Task: estimate the r2SCAN+rVV10 result for the band of the Si-O stretch of OH bonded to Si (2 modes per cell) at the reacting site after the step Al-O-H* + Hf(NMe2)4 → Al-O-Hf(NMe2)3* + HNMe2 (earlier: AlMe3 monomer binds at O-H and loses Me as CH4, then H2O replaces the grafted group's Me with OH, releasing CH4 (twice)) on low-cristobalite SiO2(101) (single-silanol coverage: 4.9 nm⁻²) (1.6 nm² surface cell) (remark: the product may have lower forms).
Answer: mean bond distance of the stretching bonds 1.614 angstrom and longitudinal Cartesian force constant between the bonded atoms 27.7 eV/Å²